Computed values

trigonal CsScCdBr₆ (P312, no. 149) by HSE06 -> calculated band gap 4.23 eV
reidite (ZrSiO4) (I41/a) by DD-RSH-CAM -> calculated band gap 7.51 eV [expt.: ZrSiO4 (amorphous): band gap = 6.0 eV]
tetragonal MgCd₃ (I4/mmm, no. 139), on the lattice of MgAg3 by r2SCAN+D3(BJ) -> calculated band gap 0.00 eV [expt.: unstrained MgCd3 (DO_19, P63/mmc): band gap = 0 eV (a metal, no gap)]
triclinic MgZnSeS (P1, no. 1), +2.4% biaxial strain in the (001) plane, other dimensions held by HSE06 -> calculated band gap 2.77 eV